DFT results

We ran LDA on In₂Ga₂AlN₅ [R3m] and found that its energy of formation is -0.66 eV per atom.

When La₃YO [Pm3̄m] is calculated with r2SCAN, the energy of formation is -1.23 eV per atom.

We ran optB86b-vdW on ordered Ga₀.₂Al₀.₈As [I4̄m2] and found that its energy of formation is -0.45 eV per atom.

We ran GAM on Sc₂Co₃Ir₃B₄ [Cmmm] and found that its energy of formation is -0.37 eV per atom.

When Na₂MoO₂S₂ [C2/c] is calculated with PBEsol (remark: doubtful: it relaxed to a cell whose proportions differ from the given one's by over 8%), the energy of formation is -1.41 eV per atom.

We ran HSE06 on Ti3W2Ru [P4/mmm] and found that its energy of formation is -0.22 eV per atom.

When CsLiCl2 [P4/nmm] is calculated with MACE-MPA-0 (machine-learned potential), the energy of formation is -2.00 eV per atom.

When ordered Sn₀.₁₂₅Ge₀.₈₇₅ [I4̄2m] is calculated with LDA, the energy of formation is 0.02 eV per atom.

When Pb₂CuZnO₄ [P4/mmm] is calculated with r2SCAN, the energy of formation is -0.97 eV per atom.

We ran HSE06 on Ti₂CuAl₉ [P3̄m1] and found that its energy of formation is -0.28 eV per atom.

When Ba2Pb2P2O [I4/mmm] is calculated with r2SCAN, the energy of formation is -0.98 eV per atom.

We ran HSE06 on MgAgZn₂ [I4/mmm] and found that its energy of formation is -0.08 eV per atom.